Compound; Space group; Case; measured; Functional; Result
FeRu6Ga5; Cmmm, No. 65; -; -; r2SCAN meta-GGA; total magnetic moment per atom 0.00 μ_B/atom
RbCdGeAs2; P-1, No. 2; -; -; r²SCAN+SOC; "energy separation of the spin-split valence bands 0.00 meV; linear spin-splitting coefficient for holes 0.00 eV Å; conduction-band spin splitting Δ_c 0.00 meV; CB spin-splitting coefficient α 0.00 eV Å"
Sc2FeZnC; P4/mmm; -; -; r2SCAN meta-GGA; total magnetic moment per atom 0.00 μ_B/atom
Rb2KAmCl6; R-3m, No. 166; -; -; r²SCAN+rVV10; cell volume per atom 36.0 A^3/atom
Sr2Ni2Ag; Immm, No. 71; -; -; r2SCAN meta-GGA; "nickel 3d occupation number per atom 9.1; occupied Ni 3d band centre relative to E_F -1.28 eV; silver 4d occupation number per atom 9.9; occupied Ag 4d band centre relative to E_F -5.07 eV"
Pu2NBr3; C2/m; -; -; r²SCAN+rVV10 shifted to the HSE06 gap; "refractive index in the long-wavelength limit 2.39; optical dielectric constant 5.74; index of refraction n for 589 nm light 2.15; double refraction at long wavelengths 0.224; birefringence at 589 nm 0.352; photon energy hν at the 1 per micron onset of direct absorption 1.80 eV"
Cs2NiCo3F12; C2/m, No. 12; -; -; r²SCAN+U; cell volume per atom 15.3 A^3/atom
Li2PbNpBr8; P-1, No. 2; -; -; r²SCAN+rVV10; "magnitude of the Np spin magnetic moment with spin-orbit coupling 2.82 Bohr magnetons; net spin moment with SOC 2.88 μB per formula unit"
PdSbAs2; C2/m; -; -; r2SCAN meta-GGA; "principal component of the electric field gradient at the antimony site 19.6 ×10²¹ V/m²; EFG asymmetry parameter η at the Sb site 0.89; Sb NQCC (absolute value) 257 MHz; highest nuclear quadrupole resonance frequency of antimony 69.3 MHz; principal component of the electric field gradient at the arsenic site -8.94 ×10²¹ V/m²; EFG asymmetry parameter η at the As site 0.54"
hcp nickel; P6_3/mmc, No. 194; -; Ni (fcc, Fm-3m): bulk modulus 186 GPa; r2SCAN meta-GGA; bulk modulus B_0 215 GPa
RbInF4·2H2O; C2/c, No. 15; -; -; r2SCAN meta-GGA; "conduction-band density-of-states effective mass 0.57 m_0; effective density of states in the conduction band at room temperature 1.1e+19 cm⁻³; gap to the next-higher conduction band 1.93 eV; hole mass 8.8 m_0; density of states effective mass of holes 6.8 m_0; effective valence band density of states (300 K) 4.5e+20 cm⁻³"
ScZrFeIr; F-43m; -; -; r2SCAN meta-GGA; "density of states at the Fermi level with spin-orbit coupling 0.37 per eV per atom; cohesive energy including spin-orbit coupling 5.72 eV atom⁻¹"
Cs3Hg2Br7; Cmmm; -; -; r²SCAN+rVV10; "c-axis hole mass m_h,c 0.39 m_0; hole effective mass along the b axis 1.9 m_0; hole effective mass along [100] 7.0 m_0"
PtSc6O12; R-3, No. 148; -; -; r2SCAN meta-GGA; "bulk/shear modulus ratio 3.57; P-wave velocity V_P 6.80 km/s; shear sound velocity 3.07 km/s; average sound velocity 3.46 km/s; Θ_D 459 K; glass limit of κ_lat 1.4 W/m·K"
V4SiC2As; P-6m2; -; -; r2SCAN meta-GGA; "partial DOS of V 3d states at E_F per eV and V atom 1.08; partial DOS of Si 3p states at E_F per eV and Si atom 0.25; partial DOS of C 2p states at E_F per eV and C atom 0.077; partial DOS of As 4s states at E_F per eV and As atom 0.039; partial DOS of As 4p states at E_F per eV and As atom 0.17"
MgPdAu6; Fmmm, No. 69; -; -; r2SCAN meta-GGA; density of states at the Fermi level with spin-orbit coupling 0.31 per eV per atom
Sc3Zr2Sb3; P6_3/mcm, No. 193; 121Sb Mössbauer spectrum; -; r2SCAN meta-GGA; "chemical isomer shift of antimony with respect to InSb 1.89 mm/s; quadrupole coupling eQV_zz at the Sb site -2.89 mm/s; principal component of the electric field gradient at the antimony site 6.59 ×10²¹ V/m²; EFG asymmetry parameter η at the Sb site 0.66"
Ho2Mo2C3; C2/m, No. 12; -; -; r2SCAN meta-GGA; "mean Ho Bader volume 15.1 Å³; mean Mo Bader volume 16.5 Å³; mean C Bader volume 13.0 Å³"
Fr2KInSb2; Ibam; -; -; r²SCAN+rVV10; "Sb NQCC (absolute value) 335 MHz; highest nuclear quadrupole resonance frequency of antimony 100 MHz"
ScZr2Zn; P4mm, No. 99; -; -; r2SCAN meta-GGA; "interband part of Im ε(ω) at a photon energy of 3 eV 14; interband part of Im ε(ω) at a photon energy of 5 eV 7.1"
Nb2Ru2SbAs; Pm, No. 6; -; -; r2SCAN meta-GGA; "conduction-band density-of-states effective mass 0.40 m_0; effective density of states in the conduction band at room temperature 6.4e+18 cm⁻³; gap to the next-higher conduction band 0.04 eV; hole mass 0.70 m_0; density of states effective mass of holes 1.0 m_0; effective valence band density of states (300 K) 2.6e+19 cm⁻³"
KNaOsCl6; P312, No. 149; -; -; r²SCAN+rVV10; "Na NQCC (absolute value) 1.09 MHz; highest nuclear quadrupole resonance frequency of sodium 0.550 MHz; principal component of the electric field gradient at the chlorine site 18.4 ×10²¹ V/m²; EFG asymmetry parameter η at the Cl site 0.26; Cl NQCC (absolute value) 36.3 MHz; highest nuclear quadrupole resonance frequency of chlorine 18.4 MHz"
SrIr6SiAs3; P-6m2, No. 187; -; -; r2SCAN meta-GGA; "reflectance at a wavelength of 450 nm 49 %; reflectance at a wavelength of 550 nm 51 %; reflectance at a wavelength of 633 nm 47 %; reflectance at a wavelength of 650 nm 47 %"
Ba8Sb3PI4; R-3m, No. 166; -; -; r²SCAN+rVV10; E_form -1.67 eV atom⁻¹
Pd2Ag3Au6; C2/m, No. 12; -; -; r2SCAN meta-GGA; calculated band gap with SOC 0.00 eV
Zr2Ni4InAl; P-3m1, No. 164; -; -; r2SCAN meta-GGA; "perceptual lightness L* 73; redness (a*) -4; yellowness (b*) -4; C* value in CIELAB color space 5"
Sc4IrAu3; P4/mmm, No. 123; -; -; r2SCAN meta-GGA; E_form -0.91 eV atom⁻¹
Ta3Te2Se4; P3m1, No. 156; -; -; r²SCAN+rVV10; DOS at E_F 0.42 per eV per atom
artroeite (PbAl(OH)2F3); -; -; -; HSE06 hybrid DFT; "calculated minimum direct band gap 6.13 eV; calculated band gap with SOC 5.47 eV; calculated smallest direct gap including spin–orbit coupling (SOC) 5.67 eV"
Ca2Au6In3; Cmmm; -; -; r2SCAN meta-GGA; E_form -0.47 eV atom⁻¹
KNaWCl6; P-31c, No. 163; -; -; r²SCAN+U+rVV10 shifted to the HSE06 gap; "calculated absorption edge offset above E_g 0.22 eV; photon energy hν at the 10 per micron onset of direct absorption 3.17 eV; α at 589 nm (direct transitions only) 0.00 per μm; ideal solar conversion efficiency of a 0.5 micron thick PV cell without phonon-assisted absorption 9.7 %"
NiPdPtIn; F-43m, No. 216; -; -; r2SCAN meta-GGA; "mean Ni Bader volume 11.5 Å³; mean Pd Bader volume 16.3 Å³; mean Pt Bader volume 19.4 Å³; mean In Bader volume 13.7 Å³"